Y2C2IBr, sheet by DFT (PBEsol) -> mean nearest-neighbour distance 2.201 Å, thickness excluding van der Waals radii 7.034 Å, a 3.783 Å, length of lattice vector b 7.023 Å, mean nearest-neighbour (NN) distance of iodine for a coordination number of 3 3.104 Å, mean nearest-neighbour (NN) distance of bromine for a coordination number of 3 2.906 Å
K2Zn6O7 in P42/mnm, (100) surface, 10.8 Å film by MACE-MPA-0 (machine-learned potential) -> surface energy 0.6 J m-2